{"formula": "TaNb3P4", "sg": "Pmm2, No. 25", "xc": "DFT (PBE)", "lattice constant a [Å]": 3.334, "lattice parameter b [Å]": 3.344, "c [Å]": 11.47, "density [g/cc]": 7.574, "mean NN distance [Å]": 2.542}
{"formula": "Mn2AlAs3", "sg": "P-6m2, No. 187", "case": "at 9 GPa", "xc": "DFT (PBEsol)", "lattice constant a [Å]": 3.755, "c [Å]": 7.060, "density [g/cc]": 6.967, "mean NN distance [Å]": 2.350}
{"formula": "ZnBi2O6", "sg": "P4_2/mnm, No. 136", "case": "+1% biaxial strain in the (001) plane", "experimental value": "unstrained ZnBi2O6 (trirutile, P42/mnm): a = 4.841, c = 9.751 Å (X-ray diffraction)", "xc": "DFT (PBE)", "lattice constant a [Å]": 4.989, "c [Å]": 9.857, "density [g/cc]": 7.843, "mean NN distance [Å]": 2.125, "minimum first-shell coordination distance d_min of O [Å]": 2.112, "longest O–neighbour distance in the first coordination sphere [Å]": 2.173}
{"formula": "L10 TiGa", "case": "+2.4% biaxial strain in the (001) plane", "xc": "DFT (PBEsol)", "lattice constant a [Å]": 2.843, "c [Å]": 3.823, "density [g/cc]": 6.320, "mean NN distance [Å]": 2.774, "minimum first-shell coordination distance d_min of Ga [Å]": 2.774, "longest Ga–neighbour distance in the first coordination sphere [Å]": 2.843}